the reaction Al(Cp)* → Al* + (Cp)* on Al-terminated θ-CuAl2(001) precovered with 10.9 Al per nm², 1.46 nm² cell
functional: rev-vdW-DF2
remark: this method missed its lab check on clean surfaces' barriers; the surface itself rearranges
forward barrier E$_a$,fwd, referenced to the adsorbed reactant: 0.59 eV